Computed values

LDA run on AsRu2S (Pmm2) finished: longest Ru–X distance (X = first-shell neighbor) = 2.934 Å
PBE run on AgMo (R-3m) finished: DOS near E_F (about ±0.2 eV) = 0.728 states/eV per atom
HSE06@PBE run on Cd3S2Se (P3m1), +2% uniaxial strain along [0001], other dimensions held finished: calculated minimum direct band gap = 1.378 eV
GW (G0W0@PBE) run on Ge2SbScSe5 (P3m1) finished: calculated VBM–CBM gap = 0.89 eV
HSEsol run on FLi2MnO2 (Cc), +2% biaxial strain in the (001) plane finished: calculated VBM–CBM gap = 1.93 eV
rev-vdW-DF2 run on CuO4Sn3 (P4mm), +3% biaxial strain in the (100) plane finished: cell length c = 9.336 Å, mass density = 5.773 g/cm³, average nearest-neighbor distance ⟨d_NN⟩ = 2.129 Å, minimum first-shell coordination distance d_min of Cu = 1.921 Å, longest Cu–X distance (X = first-shell neighbor) = 2.004 Å, ε_⊥ (normal to the (100) plane) = -2.118 %
r2SCAN run on Pb2SbNbO6 (Amm2), +2.4% biaxial strain in the (001) plane, other dimensions held finished: hole effective mass (harmonic mean over directions) = 0.451 m_0
PET-OMat-S (machine-learned potential) run on Li2GeTeO6 (R3), +2% biaxial strain in the (0001) plane finished: strain energy = 6.343 meV per atom, mean biaxial stress (tension positive) = 5.056 GPa